DFT results

* BiMn2O5 (Pbam): HSE06 calculated minimum direct energy gap 2.83 eV, calculated Eg (with SOC) 2.74 eV [measured: band gap 1.2 eV (approximate value)]
* RhNb9S20 (P-1): r2SCAN+rVV10 V/N 20 A^3/atom
* Th3B2N3 (Cmmm): r2SCAN formation energy from the elements -1.4 eV/atom
* Hf2TlC MAX phase(0001) surface: r2SCAN r²SCAN adsorption energy of H -1.606 eV
* Bi2AsTe (R-3m), (0001) surface: r2SCAN+rVV10 surface energy σ 0.5 J/m²
* Sr2Si5N8 (Pmn2_1): r2SCANh calculated minimum direct energy gap 4.48 eV, density 3.93 g cm⁻³, E_compound − E_competing phases -48 meV atom⁻¹ [measured: optical gap 4.4 eV (approximate, reflection spectrum)]
* BaHfN2 (P4/nmm), gap: HSE06, wavelength: 589, thickness: 500: r2SCAN+rVV10 with independent particles and HSE06's gap, at long wavelengths n(0) (IPA) 2.50, independent-particle birefringence Δn in the long-wavelength limit 0.121
* Sr2Pt7AlP3 (I-4m2), (001) surface: the study of adsorption in HSE06+D4 (starting from r2SCAN's structures) E_ads of CO (HSE06+D4) -1.66 eV
* Sr3Ag3Cd2 (Cmcm): r2SCAN V/N 29 A^3/atom
* SrV4O8 (C2/m): r2SCAN+U bulk modulus B0 83 GPa
* MgAl2Se4 (R-3m): r2SCAN V/N 25 A^3/atom
* double perovskite La2MgTiO6: r2SCAN elastic shear modulus 91 GPa, elastic modulus (E) 229 GPa
* La3Pd4Al7(20-3) surface (C2/m): r2SCAN+rVV10 (remark: perhaps lowered by a distortion) surface energy σ 1.3 J/m²
* CaCu3MnRu3O12 (R-3): r2SCAN total magnetic moment per atom 0.3 μB/atom
* BiInO2 (P6_3/mmc), neutral Bi-site vacancy, Bi-rich regime: r2SCAN+rVV10 formation energy 0.6 eV
* BaZnF4 (Cmc2_1): r2SCAN bulk modulus B0 62 GPa
* Zr5TaC6 (C2/m), neutral C vacancy: r2SCAN total magnetic moment change ΔM upon vacancy formation 0.00 μ_B
* CaRh4P3 (P4/mmm), (001) surface: RPBE oxygen adsorption energy calculated with the RPBE functional -1.18 eV
* HfFe (Pm-3m): r2SCAN V/N 15 A^3/atom
* InGa7As8 (F-43m), Na interstitial defect: a hydrogen-like model (on r2SCAN's band mass) (remark: a hydrogen-like estimate) donor ionisation energy (EC − ED) 0.00 eV, trap depth of the deepest defect level, relative to the nearest band edge 0.00 eV
* Rb2Zn3S4 (Ibam): HSE06 V/N 25 A^3/atom
* MoS2 (P6_3/mmc), Re-on-Mo substitution: the study of a defect (r2SCAN+rVV10, against HSE06's band edges) E_form (mid-gap Fermi level, growth conditions favoring the defect) 0.72 eV
* YNi4Sb2 (P4_2/mnm): r2SCAN V/N 16 A^3/atom
* LiSmS2 (R-3m): r2SCAN V/N 21 A^3/atom